First-principles data

Within rigid-ion Morse (force field), TiSi<sub>2</sub>O<sub>6</sub> in C2 (under biaxial strain of +1% in the (100) plane) is found to have an average volume per atom of 14.6 A^3/atom.